Calculated properties

Within r2SCAN+rVV10, a surface O atom (bonded to Si; accepting an H bond from O; 3.5 Å below the adsorbate-free surface's top heavy atom) beside reacted 1,3-dimethylimidazol-2-ylidene (turned into C5H9N2 (with H from the slab, with no bond to the surface)) on amorphous SiO2 with 2.1 OSiMe3 and 2.1 OH per nm² (coverage 0.69 per nm²) (remark: one small patch, and a learned potential made the glass; the surface is metastable, as it has a lower form; other products may be lower) is found to have an O–Si bond length of 1.56 Å and a H···A hydrogen-bond length (accepted from O) of 1.38 Å.